[r2SCAN] MgPdRh2O6 (No. 65): D_sw = 571 meV Å², exchange stiffness A = 3.5 pJ/m
[r2SCAN] Tb2Co3Si5 (No. 72): D_sw = 573 meV Å², exchange stiffness A = 0.98 pJ/m
[r2SCAN] CaZrRuO6 (No. 163): D_sw = 324 meV Å², exchange stiffness A = 2.2 pJ/m
[r2SCAN] Ag3HfF8 (No. 221): D_sw = 422 meV Å², exchange stiffness A = 1.1 pJ/m
[r2SCAN] VCoB (No. 189): D_sw = 474 meV Å², exchange stiffness A = 11 pJ/m
[r2SCAN] Ba3ScIr2O9 (No. 164): D_sw = 360 meV Å², exchange stiffness A = 2.2 pJ/m
[r2SCAN] V2Ru3Ge (No. 65): D_sw = 1120 meV Å², exchange stiffness A = 3.9 pJ/m
[r2SCAN] NiSe4 (No. 14): D_sw = 668 meV Å², exchange stiffness A = 1.2 pJ/m